When MgZn<sub>7</sub>O<sub>8</sub> in R3m (-0.5% biaxial strain in the (10-10) plane) is calculated with DFT (LDA), the electron band mass is 0.14 mₑ.